First-principles data

Within HSE06, the (11-20) surface of CsZnInCl6 [P312] (6.5 Å film) is found to have a valence band maximum below the vacuum level of 8.43 eV. CaTiSb2(11-20) surface [R3m] (6.0-Å-thick slab) was studied in r²SCAN, where its valence band maximum below the vacuum level equals 3.50 eV. SrMgGe(001) surface [Pnma] (4.2-Å-thick slab) was studied in r²SCAN, where its valence band maximum below the vacuum level equals 2.31 eV. The (010) surface of Sc2S3 (scandium(III) sulfide) [Fddd] (10.3-Å-thick slab) was studied in r2SCAN+rVV10, where its valence band maximum below the vacuum level equals 5.84 eV. Within HSE12, Sc3MoN4(010) surface [P2/c] (12.4-Å-thick slab) is found to have a valence band maximum below the vacuum level of 2.06 eV. Within MVS, InGa3Al2N6(10-10) surface [P31m] (4.8-Å-thick slab) is found to have a valence band maximum below the vacuum level of 5.99 eV. Within PBEsol, a free-standing 2D crystal of WMoSSe3 (remark: doubtful) is found to have a valence band maximum below the vacuum level of 5.54 eV. Within HSE06, HfNH(110) surface [F-43m] (8.7-Å-thick slab) is found to have a valence band maximum below the vacuum level of 5.02 eV.